Computed values

ωB97M-V/C-PCM//B3LYP-D4 predicts that the aqueous-phase attack of the OH⁻ ion that cleaves the Si–N bond of SiF₃-NHSiH₃ (a cluster representing silicon nitride) (no further explicit waters, etchant at 1 mol/L, associative path) (remark: this method missed its lab check; with so few waters the separated reactants lie too high, so the etchant seems too reactive) has a ΔG of the reactant complex vs. separated reactants (25 °C) of -75.1 kJ/mol, a ΔG‡(TS1) vs. separated reactants (Si–O formation + H transfer, 25 °C) of -10.6 kJ/mol, a ΔG(separated reactants → intermediate adduct) at 25 °C of -162.1 kJ/mol, a G(TS2) − G(separated reactants) for Si–N bond breaking with H transfer at 25 °C of -40.3 kJ/mol and a free energy of the product complex with respect to the isolated reactants at 25 °C of -131.3 kJ/mol.

r2SCAN+rVV10//rev-vdW-DF2 gives the reaction HfCpCl3* → Hf(cyclo[CCHCHCHCH])Cl3* + H* on Si-terminated HfSi(210) (axes b < c < a) (remark: the same calculation in rev-vdW-DF2 missed its lab check; the barrier may be too low, as DFT didn't follow the whole path) an ETS − EIS, with the adsorbed reactant as initial state of 0.91 eV and an ETS − E(gas-phase reactant) of -1.57 eV.

r2SCAN+rVV10 predicts that an isolated AlN(0001) slab of 7 cation planes built from the P6_3mc wurtzite phase (2×2 cell, with 3 × (OH⁻ added on the positive face and H⁺ added on the negative face), doped with 1 Ga for Al per 33 Å² cell, dopants in the middle layers) (remark: not checked against measurements; sensitive to the arrangement of H; its sign can depend on which middle layer the dopants took) has a change in vacuum-level discontinuity on dopant incorporation (surface with positive polarization charge minus surface with negative polarization charge) of -0.08 eV.

HSE06 gives the C-for-O substitution in the near-interface region of an a-Al₂O₃/bixbyite In₂O₃(001) stack (2.5 Å into the bixbyite In2O3 from interface 1) (remark: one site in one model; one charge is only metastable; includes a wider rearrangement of the stack; this method missed its lab check) an EV-referenced ε(+4/+3) of bixbyite In₂O₃ of 3.51 eV.

DD-PBE0 on HSE06 geometries predicts that As on O's site in bixbyite In2O3 (Ia-3) (charge +2, spin 1/2, about C1 symmetry) (remark: this charge is never the stable one) has a total spin population on the As atoms of 0.59 electrons, a total spin population on the In atoms of 0.08 electrons and a total spin population on the O atoms of 0.32 electrons.

r2SCAN on HSE06 geometries predicts that the Hf_{Al}-Hᵢ complex in alpha-alumina (charge +1, spin 1/2, about C1 symmetry, nucleus: Al with 6 O at 1.84 to 2.01 Å, 3.49 Å from the atom with the most spin) (remark: this charge is never the stable one) has a ²⁷Al CQ of 2.80 MHz and an atomic spin population (Voronoi partitioning) of 0.004 electrons.

r2SCAN+rVV10 gives Mn_2 on H-terminated Si(100)-(2×1), one H per dimer atom (lowest form found, including any reaction with the surface) (remark: an atom lies within the surface; the lowest form lies wholly beneath the top layer; it reacts with the surface, and a lower structure may well be missing) a minimum Mn–Mn distance within the cluster of 2.90 angstrom, a nearest-neighbour distance to surface Si of 2.40 angstrom, a cluster net charge from Bader analysis of 1.03 e, a net Hirshfeld spin moment of the cluster of 6.2 μ_B and an energy to detach the cluster from the support with its shape held frozen (positive if bound) of 3.40 eV.

HSE06-D3(BJ)//r2SCAN+rVV10 gives the reaction SiCl2(g) + H* → SiHCl2* (insertion in a surface bond) at a surface Si atom on 2 × 1 H-covered (001) surface of cubic 3C-SiC (1.52 nm² cell) (remark: not checked against measurements) an energy barrier measured from the adsorbed state of 0.60 eV, an ETS relative to separated reactants of -0.06 eV, a reverse barrier height Eb,rev of 1.85 eV and an energetic span of the reaction path (largest rise from any state to a later one) of 0.60 eV.

ωB97X-D3(BJ) gives gaseous Cr(C6H6)(CO)3⁻ (doublet, anion of: (benzene)tricarbonylchromium) (remark: the ion is at best metastable) a net atomic charge of chromium in the Hirshfeld scheme of 0.23 e, a Hirshfeld charge on the benzene ligand of -0.45 e, a lowest carbonyl ligand Hirshfeld charge q(CO) of -0.27 e, a most positive Hirshfeld fragment charge of any coordinated CO of -0.25 e, a net Hirshfeld spin population at the Cr site of 0.24 and a Hirshfeld spin population on the benzene ligand of 0.81.

PBEsol on r2SCAN geometries gives an extra W atom in amorphous SiO2 (mean over cells' lowest sites) (remark: not checked against measurements; a learned potential made the glass; this method may prefer other sites) a trap level Et − Ev (3+/2+) of 0.72 eV, a trap level Et − Ev (2+/1+) of 1.23 eV and a trap level Et − Ev (1+/0) of 2.78 eV.

HSE06//r2SCAN+rVV10 gives the removal of one surface atom as H2O(g) on fluorinated MgO(111), with 13.1 bridging F per nm², after adsorbing 4.4 HF per nm² (0.92 nm² cell) (remark: not checked against measurements; a rebuilt layer, which a real surface needn't reach; an upper bound) a removal energy of the most easily removed site found, with surface species providing any ligands of 2.40 eV.

r²SCAN gives the C_{O}-Li_{Ga} complex in monoclinic gallium oxide (charge +2, on the O site with 3 Ga at 1.84 to 1.94 Å, the O site with 4 Ga at 1.87 to 2.07 Å and the Ga site with 6 O at 1.94 to 2.08 Å) (remark: such values missed their lab check) an O 1s binding energy shift relative to defect-free bulk in the initial-state approximation (single atom 3.5 Å from the defect centre) of 1.14 eV and an O 1s binding energy shift relative to defect-free bulk in the initial-state approximation (single atom 4.2 Å from the defect centre) of 0.68 eV.

rev-vdW-DF2 gives an ordered monolayer of the thiol C11H24OS (R-SH → RS* + H*, R = 11-hydroxyundecyl, H* on a surface anion) on adsorbate-free wurtzite-structure ZnO(10-10) (3.98 molecules per nm², 2 per cell) (remark: this kind of calculation missed its lab check) a coating thickness t (highest atom of the surface before coating to highest atom of the monolayer, H ignored) of 12.3 angstrom.

r²SCAN predicts that Cu(F) Σ11 (332)/[1-10] symmetric tilt grain boundary, fcc Cu host with F at the boundary (most stable site, one solute atom per 1.20 nm²) has a distance between the fluorine solute and its closest copper neighbor of 2.12 angstrom, a Bader charge on the F solute atom of -0.76 e and a Voronoi volume VV of solute F of 12.7 Å^3.

transition-state theory on HSE06//r2SCAN+rVV10 with r2SCAN+rVV10's prefactor gives a single Co adatom on bare rutile TiO2(110) (remark: the same calculation in r2SCAN+rVV10 missed its lab check on barriers; the adatom is metastable, as it's lower once it enters or rearranges the surface; the program warned about an electronic state; may depend on the cell and k-mesh; assumes that the spin changes freely along the path; depends on the slab's thickness) a k_hop,2 per path, second-easiest direction (T = 25 °C) of 3.6e-06 s⁻¹, a k_hop,2 per path, second-easiest direction (T = 100 °C) of 0.018 s⁻¹, a k_hop,2 per path, second-easiest direction (T = 250 °C) of 290 s⁻¹ and a k_hop,2 per path, second-easiest direction (T = 400 °C) of 62000 s⁻¹.

harmonic transition-state theory on r2SCAN+rVV10//rev-vdW-DF2 predicts that the reaction Si2H6* → SiH3SiH2* + H* on Ni/Si-terminated NiSi(111) precovered with 1.9 (Cp) per nm² (1.54 nm² cell) (remark: the same calculation in rev-vdW-DF2 missed its lab check on clean surfaces' barriers; getting through the layer probably has a higher barrier) has a log10 of the forward rate coefficient in s⁻¹ at 200 °C of 11.8, a log10 of the forward rate coefficient in s⁻¹ at 300 °C of 11.7, a log10 of the forward rate coefficient in s⁻¹ at 400 °C of 11.6, a 300 °C reverse rate constant per site at unit coverages, log10(k/s⁻¹) of 0.0 and a log10 of the reactive sticking probability at 300 °C, assuming no blocking by the layer of -0.1.

DD-r2SCAN + one-dimensional multiphonon theory with HSE06 coupling predicts that Hᵢ in molybdenite (molybdenum disulfide) (P6₃/mmc) (net spin 0 μB at charge +1 and 1 μB at charge 0) (remark: one vibration describes it poorly; from an extrapolated curve; other routes probably dominate; near or past the s-wave limit, so it only shows fast capture; such values missed their lab check badly, and real capture can be far faster) has an electron capture cross section by direct multiphonon emission at 300 K for the defect in charge state +1 of 6.9e-13 cm².

r²SCAN predicts that rock salt AlN with Zn on 25% of the cation sites and Ge on 25% of the cation sites (stress-free, one quasi-random Al24Zn12Ge12N48 cell) (remark: the same calculation in r2SCAN+rVV10 missed its lab check) has a relative energy (wurtzite phase = 0) of 603.0 meV per formula unit.

HSE06 on r2SCAN geometries gives an O atom (bonded to 2 Ga and 1 Zn; to 2 Ga and 2 Zn without the defect; 2.57 Å from the defect) at an O vacancy (charge 0; the missing O was bonded to 1 In, 1 Ga and 2 Zn; nearest metals Zn at 1.6 Å, Zn at 1.6 Å, In at 2.0 Å, Ga at 2.3 Å and Zn at 3.3 Å) in In-Ga-Zn oxide (amorphous, 2:1:3 metal atomic ratio) (remark: such values missed their lab check; a learned potential made the glass) a C_Q (e²qQ/h) of ¹⁷O of 5.35 MHz.

LAK on r2SCAN geometries gives a Ga atom (bonded to 5 O; 2.65 Å from the defect) at interstitial H (charge -1; as a hydroxyl; nearest metals Ga at 2.2 Å, Ga at 2.3 Å, Ga at 2.3 Å, Ga at 2.6 Å and Ga at 2.7 Å) in amorphous In-Ga oxide (In:Ga = 1:5) (remark: such values missed their lab check; a learned potential made the glass; metals trap two of the electrons, and in HSE06 such forms are almost never as stable as charge +1; includes a lasting rearrangement of the glass) a ⁷¹Ga quadrupolar coupling constant C_Q of -14.5 MHz.

harmonic transition-state theory on RPBE//rev-vdW-DF2 gives CH₃CHCH₂* dissociation to CH₂CHCH₂* + H* at the (111) surface of platinum a log10 of the forward rate coefficient in s⁻¹ at 200 °C of 3.3, a log10 of the forward rate coefficient in s⁻¹ at 300 °C of 4.9, a log10 of the forward rate coefficient in s⁻¹ at 400 °C of 6.0, a 300 °C reverse rate constant per site at unit coverages, log10(k/s⁻¹) of 5.1 and a common logarithm of the reaction probability per molecule striking the surface from the gas at 300 °C of -8.9.

HSE06-D3(BJ)//r2SCAN+rVV10 predicts that the reaction N-SiH2Me* + NH3 → N-SiHMe(NH2)* + H2 (co-reactant's ligand exchange; following N-H* + SiH3Me → N-SiH2Me* + H2; the grafted Si is bonded to one NH of the surface) on β-Si₃N₄(0001) functionalized with 6.0 NH₂ and 6.0 NH per square nanometer (1.50 nm² cell) has a calculated electronic gap of the thin slab model with its surface states prior to the reaction step of 4.27 eV, a pre-reaction HOMO level of the slab relative to E_vac of -5.05 eV, a slab ε_LUMO referenced to the vacuum level (before reaction) of -0.78 eV, a calculated transition-state bandgap of the thin slab with surface states included of 4.30 eV, a calculated thin-slab Eg including surface states after reaction and desorption of any gaseous byproduct of 4.30 eV and a slab HOMO energy vs. vacuum after reaction (any gas-phase product removed) of -5.11 eV.

TASK on r2SCAN+rVV10 geometries gives V-doped 2H-WSe₂ (P63/mmc, 12.5% of W sites substituted, 2.0×10²¹ cm⁻³) (bulk layered crystal, periodic array of neutral dopants, at the undoped r2SCAN+rVV10 lattice, no spin-orbit coupling) (remark: not checked against measurements) a change in energy with doping of the lowest level split from the top of the valence band, for minority spin of -0.605 eV, a VBM spectral weight in the lowest of its split levels (minority spin) of 18 %, a shift due to doping of the second-lowest minority-spin level arising from the splitting of the valence band maximum (VBM) of 0.424 eV and a spectral weight of the 2nd-lowest sublevel of the split VB edge for minority spin of 81 %.

RPBE on rescaled rev-vdW-DF2 geometries gives As in place of one Ru atom in the top plane of the Ru(10-11) surface (remark: the same calculation in rev-vdW-DF2 missed its lab check on pure metals) a ΔE for host + AsH₃(g) → host with As in place of one Ru + 3/2 H₂(g) + Ru(s) of -2.02 eV and a solute segregation energy (zero at the corresponding site 4.4 Å deep, negative where this site is more stable) of -2.46 eV.

PBE0-D3(BJ)//ωB97X-D3(BJ) predicts that Ir(Me-amd)(CO)₂ + O → Ir(CH₃NC(CH₂)NCH₃)(CO)₂ + OH in the gas phase (Me-amd: N,N'-dimethylacetamidinate) (remark: the same calculation in ωB97M-V missed its lab check on transition metals' reaction enthalpies) has a ΔrH(298 K) of -37.6 kJ/mol.

r2SCAN-D4/SMD//B3LYP-D4 gives the aqueous reaction H3PO4 + [Si(O)(OSiH3)3]⁻ → [Si(O)(OSiH3)2(OP(O)(OH)2)]⁻ + SiH3(OH) (undissociated molecules at 1 mol/L in pure water, no explicit solvent) (remark: checked against only a few measurements) a free-energy change ΔG from reactants to products at 25 °C of -63.3 kJ/mol.

RPBE//rev-vdW-DF2 predicts that cleavage of RuF₅* into RuF₄* and F* on CsCl-structured RuSi(110) with Ru/Si termination and 10.3 preadsorbed H per nm² (0.97 nm² cell) (remark: the barrier may be far too high, as the path may not begin at the reactant's lowest pose; the layer rearranges into a higher form than its reference, and a lower one may exist; the barrier may be far too high, as the top wasn't joined to the reactant; no saddle, as the path falls straight to the products) has a top of the proposed energy profile, with the gas-phase reactant as the zero of energy of -2.38 eV.

HSE06 predicts that the Ga vacancy near the interface between Al₂O₃ and Ga-terminated GaAs(001) (3.2 Å into the GaAs from interface 1, the upper cation-terminated (001) face of GaAs against Al2O3, at a site bonded to 4 As) (remark: one site in one model; a metastable level; includes a wider rearrangement of the stack; the defect moves or rebonds away from this site; not converged with the cell's size; this method missed its lab check; includes rebonding) has a position of the vertical 0 → +1 level above the top of the valence band of GaAs of 0.41 eV, a Franck-Condon relaxation energy in charge state +1 after the vertical transition from 0 of 0.80 eV and a total mass-weighted displacement, +1/0 of 15.3 amu^½ Å.

r2SCAN ΔSCF on r2SCAN+rVV10 geometries gives an N atom (in C7H14HfN3; bonded to H, N and Hf; accepting an H bond from O, donating an H bond to O) of the adsorbed product of the step O-Hf(C5H5)(NMe2)2* + N2H4 → O-Hf(C5H5)(NMe2)(NHNH2)* + HNMe2 (earlier: HfCp(NMe2)3 binds at O-H and loses NMe2 as HNMe2) on SiO₂(101) (α-cristobalite, single SiOH: 4.9 nm⁻²) (coverage 0.61 per nm²) (remark: not checked against measurements; the product may have lower forms) a N 1s core-level shift (CLS) from the line of N with bonds to 2 H and to N in gas-phase N₂H₄ of -1.39 eV, an initial-state N 1s CLS vs. N with 2 H and one N as nearest neighbors in N₂H₄ vapor of 0.74 eV and a core-hole screening contribution to the N 1s binding energy shift with respect to N bound to 2 H and another N in gaseous N₂H₄ of -2.13 eV.

G0W0@ωB97X-D3(BJ)//ωB97X-D3(BJ) predicts that gaseous SiH3(tBu) (name: (tert-butyl)silane) has a binding energy of occupied level 1, counted from the highest, with levels of like energy grouped of 10.3 eV, a binding energy of occupied level 2, counted from the highest, with levels of like energy grouped of 11.9 eV, a binding energy of occupied level 3, counted from the highest, with levels of like energy grouped of 12.3 eV, a binding energy of occupied level 4, counted from the highest, with levels of like energy grouped of 13.3 eV, a binding energy of occupied level 5, counted from the highest, with levels of like energy grouped of 14.0 eV and a binding energy of occupied level 6, counted from the highest, with levels of like energy grouped of 15.3 eV.

ωB97M-V/C-PCM//B3LYP-D4 predicts that oxidation of the Ge-H bond of Ge(GeH₃)₃-H (Ge cluster model) by H₂O₂(aq) with NH₃(aq) (3 further explicit waters, etchant at 1 mol/L, its parts already together, one-step oxidation) (remark: this method missed its lab check) has a ΔG of the reactant complex vs. separated reactants (25 °C) of 41.7 kJ/mol and a free energy of the product complex with respect to the isolated reactants at 25 °C of -315.7 kJ/mol.

PBEsol on rescaled r2SCAN geometries predicts that an extra N atom in amorphous Ta50C25N25 (in one cell, at the most stable site, with nearby atoms Ta 2.10, Ta 2.14, Ta 2.15, Ta 2.19, Ta 2.25 Å away, without zero-point energy) (remark: not checked against measurements; a learned potential made the glass) has a solution energy E_sol at the lowest-energy site (per atom, referenced to N₂ gas) of -2.00 eV.